Simulation summary

According to PET-MAD-S 1.6 (machine-learned potential), Mg6SnSiNF [#216] (under uniaxial strain of -2.4% in the [111] direction) has an average volume per atom of 16 Å³ per atom.